Calculations on ThNBr in #129 with DFT (PBEsol) (remark: doubtful: it relaxed to a cell whose proportions differ from the given one's by over 8%) yield a static k value of 21.1. With DFT (PBEsol), we obtain for Ga2Al2P3Sb in #8 (remark: doubtful) a static k value of 12.9.